First-principles data

Crystal	Space group	Case	Theory	Remark	Result
bare hexagonal La2O3(0001)	-	etch step *OH + *OH → *O + H2O(g) (H2O forming from OH and a neighbouring OH; once the site has reacted with 2 HF), 1.20 nm² cell	r²SCAN+rVV10	not checked against measurements; other bonds change too; the initial surface may have a lower form	ΔE_rxn (to separated products) 1.32 eV; E(adsorbed products) − E(reactants), before desorption 0.51 eV
(2×1)-reconstructed Ge(100) surface with each dimer atom capped by a single H	-	etch step (*Ge)2(*GeH)Ge• + Cl2(g) → (*Ge)2(*GeH)GeCl + Cl(g) (the dangling bond taking Cl from Cl2), simulation box with 1.28 nm² in-plane area	RPBE//r²SCAN+rVV10	not checked against measurements; other bonds change too; without the halogen atom's spin-orbit coupling	energy of the separated products relative to the separated reactants -0.83 eV; adsorbed product complex energy with respect to the isolated reactants -2.20 eV
Si2Cl6 on clean In0.5Ga0.5As(110)	-	adsorbed without dissociation, 0.69/nm²	HSE06-D3//r²SCAN+rVV10	the same calculation in r2SCAN+rVV10 missed its lab check; the alloy is an ordered stand-in; at best metastable, as a reacted form is lower in r2SCAN+rVV10	adsorption energy (negative if bound) -1.31 eV
Ru(0001) with one hcp-bound O atom per four top-layer Ru atoms (2×2 periodicity)	-	C atom (bonded to 2 F, and to 2 Ru of the surface) of intact adsorbed CF2, areal coverage of 0.99 per square nanometer	r²SCAN+rVV10	at best metastable, as a reacted form is lower	smallest bond length d(C–F) 1.33 Å; length of the longest carbon–fluorine bond 1.42 Å; carbon–ruthenium bond distance to the surface 2.04 Å; perpendicular height above the outermost heavy atom of the adsorbate-free substrate 0.5 Å
amorphous Ga2O3	-	Ga atom (bonded to 5 O and 1 H; to 5 O without the defect; 2.15 Å from the defect) at interstitial H (charge -1; as H on metal; nearest metals Ga at 1.5 Å, Ga at 2.2 Å, Ga at 2.7 Å, Ga at 2.8 Å and Ga at 2.9 Å)	LAK on r²SCAN geometries	such values missed their lab check; a learned potential made the glass; usually not the lowest form at this charge	⁷¹Ga QCC (C_Q) -12.5 MHz
bixbyite indium oxide	Ia-3	Mg_In–Mg_In pair, charge 0, on the In site with 6 O at 2.13 to 2.23 Å, atom: Mg with 5 O at 1.98 to 2.15 Å, part of the defect	HSE06 ΔSCF on r²SCAN geometries	such values missed their lab check, which had only other elements; the frozen core may make Mg's shifts 10 to 20% too large	Mg 2p core-level binding energy shift relative to substitutional Mg on the In site in charge state -1 0.32 eV
platinum diselenide	P-3m1	cleavage along the (0001) plane, 1T, fracture plane between atomic planes 2.70 Å apart, Se termination on both cleaved faces	r²SCAN+rVV10	-	longitudinal elastic constant normal to the plane 20 GPa
In on Al's site near the interface of amorphous Al2O3 on amorphous InGa3Zn2O8	-	2.3 Å into the amorphous Al2O3 from interface 2, at a site bonded to 4 O	hybrid DFT (HSE06)	one site in one model; this method missed its lab check	one third of the trace of the 17O hyperfine tensor A, atom with the most spin, charge state +1 -68.1 MHz
hydroxylated α-cristobalite SiO2(101) (single silanols, 4.9 OH/nm²)	-	band of the O-H stretch of weakly hydrogen-bonded OH bonded to Si (the lower in wavenumber of 2 such; 3 modes per cell) at the reacting site before the step O-H* + Si(nPr)(OMe)3 → O-Si(OMe)3* + C3H8, computational cell 1.6 nm² in area	DFT (PBEsol)	not checked against measurements; rough, from few k-points	I_IR per cell (in-plane, x + y) 1600 km/mol
anatase TiO2	I41/amd	Co on Ti's site, net spin 3 μB at charge +2 and 2 μB at charge +1, in a metastable form at charge +2	hybrid DFT (HSE06)	the same atoms are lower as another defect; the host itself traps this carrier about as well	charge-state transition level (+2/+1) referenced to the VBM 0.60 eV; charge-state transition level (+2/+1) under the CBM 3.08 eV
zircon-type ZrSiO4	-	Y_Zr–Al_Si pair, charge -1, spin 1/2, about Cs symmetry, nucleus: Si with 4 O at 1.61 to 1.63 Å, 4.02 Å from the atom with the most spin	r²SCAN on HSE06 geometries	-	spin-up minus spin-down electron count in the atom's Voronoi cell 0.000 electrons
NiSi	Pnma	As-N pair (As on Si's site and N off-centre on a vacant Ni site), MnP type structure, 96-site supercell, 3.14 Å apart, on lattice sites 2.39 Å apart, sharing no host neighbours, N beside 3 Si and 1 Ni	DFT (r2SCAN)	not checked against measurements; may include binding to the vacancy beside N; the interaction reaches far, so further shells and periodic images may matter	binding energy of the complex (positive if association is favoured) 0.264 eV